A (0 0 1) slab of AgCl₃Na₂ [I4/mmm] (8.3 Å thick film) was studied in PBEsol, where its electron affinity equals 2.62 eV.

Within WC, the (100) surface of CdSn4Se5 [I4/m] (14.0 Å film) is found to have an electron affinity of 3.92 eV.

A (1 1 0) slab of Al₂CO [I4̄2d] (6.2 Å thick film) was studied in r2SCAN, where its electron affinity equals 3.75 eV.

In the lab, O2Sn (P42/mnm) shows an electron affinity of 4.9 eV. A (0 0 1) slab of O₂Sn [Fd3̄m] (6.7 Å thick film) was studied in PBEsol, where its electron affinity equals 5.17 eV.

Within MS0, a (1 0 0) slab of AgBa₂O₆Sb [I4/m] (11.2 Å thick film) is found to have an electron affinity of 4.93 eV.

A (1 1 0) slab of AgBiSr₂ [Fm3̄m] (5.6 Å thick film) was studied in HSE06, where its electron affinity equals 2.71 eV.

A (0 1 0) slab of ordered Hg₀.₅Zn₀.₅S₀.₅Se₀.₅ [Pm] (6.0 Å thick film) was studied in LDA, where its electron affinity equals 4.55 eV.

Within rVV10, a sheet of Bi3Sb3S2Te7 [P1] (2 layers) (remark: doubtful) is found to have an electron affinity of 4.52 eV.

Within HSE06, a neutral F vacancy (site 1 of 3) in a sheet of F₈Ge₂Sn (cell size N_atoms = 33) (remark: doubtful) is found to have an electron affinity of 4.65 eV.

The (100) surface of Cs2PdHgCl6 [I4/mmm] (14.8 Å film) was studied in PBEsol, where its electron affinity equals 4.96 eV.

A (0 1 0) slab of ordered Mg₀.₅Cd₀.₂₅Zn₀.₂₅Se [Cm] (10.4 Å thick film) was studied in HISS, where its electron affinity equals 3.46 eV.

A (1 1 0) slab of Cd₂Rb₂SSe₂ [C2/m] (12.2 Å thick film) was studied in r2SCAN+D3(BJ)-ATM, where its electron affinity equals 2.05 eV.

A (1 1 0) slab of Ba₄Br₅Sb [C2/m] (19.0 Å thick film) was studied in HSE06, where its electron affinity equals 2.06 eV.

The (010) surface of BaCu2Se2 [Pnma] (8.3 Å film) was studied in HISS, where its electron affinity equals 2.40 eV.

Within r2SCAN, a (112̄0) slab of Cl₆CsInMn [P312] (13.1 Å thick film) is found to have an electron affinity of 3.83 eV.

Within PBEsol, the (11-20) surface of Cd2HgSSe2 [P3m1] (8.5 Å film) is found to have an electron affinity of 4.52 eV.